First-principles data

Formula & Symmetry & Theory & Remark & Formation energy [eV/atom] & expt. \\
\hline
PbGeSSe & Pmm2 & PBE & - & -0.34 & - \\
A15 V3Ge & Pm-3n & LDA & doubtful: it includes the strain energy of another functional's geometry & -0.37 & formation enthalpy = -141.2 kJ/mol (cubic, 298 K) \\
LiK5Se3 & P-62m & LDA & doubtful: it includes the strain energy of another functional's geometry & -1.01 & - \\
In2Mn3Re3C2 & Pmmm & r2SCAN & not the ground state; doubtful & 0.11 & - \\
PdMn3 & Pm-3m & SevenNet-l3i5 (machine-learned potential) & not the ground state & 0.14 & - \\
Sb4S3Te3 & C2/m & MACE-MPA-0+D3(BJ) (machine-learned potential) & - & -0.20 & - \\
Ni4Mn2Mo2P3 & Pmmn & PBE & - & -0.45 & - \\
LaPt2GePb & Pmm2 & PBEsol & - & -0.71 & - \\
RuCoTiSi6 & I4mm & PBE & doubtful: it includes the strain energy of another functional's geometry & -0.34 & - \\
trigonal NbLiO3 & - & LDA & - & -2.92 & formation enthalpy = -1365.2 kJ/mol (hexagonal, 298 K) \\
AlGaInN3 & P3m1 & PET-OMAD-S+D3(BJ) (machine-learned potential) & - & -0.68 & - \\
TiNb2O6 & P-3m1 & LDA & doubtful: it includes the strain energy of another functional's geometry & -2.95 & - \\
CoPtB & Ima2 & PBEsol & - & -0.12 & - \\
Al2O3 & R3m & r2SCAN & doubtful: it includes the strain energy of another functional's geometry & -3.26 & Al2O3 (rhombohedral, R-3c): formation enthalpy = -1675.7 kJ/mol, or -3.4735 eV/atom (298 K) \\
Ni6PtMn & Fm-3m & PBEsol & - & -0.08 & - \\
NiPtV2Si4 & Pm & SCAN & doubtful: it includes the strain energy of another functional's geometry & -0.42 & - \\
HfNb3Si4 & Pmmn & PBEsol & - & -0.45 & - \\
SrCaPb2O6 & I-42m & PBEsol & doubtful: it includes the strain energy of another functional's geometry & -1.76 & - \\
FeNaF3 & Cmcm & WC & doubtful: it includes the strain energy of another functional's geometry & -2.18 & - \\
ZrAl2BaO6 & R32 & SevenNet-l3i5+D3(BJ) (machine-learned potential) & - & -2.94 & - \\
NiFeP & Pm & PBE & - & -0.51 & - \\
CrMnF4 & Cmmm & RPBE & doubtful: it includes the strain energy of another functional's geometry & -2.20 & - \\
In7PAs5Sb & R3m & LDA & - & -0.18 & - \\
Na3SbAs2Cl2 & Fmm2 & PBEsol & - & -0.67 & - \\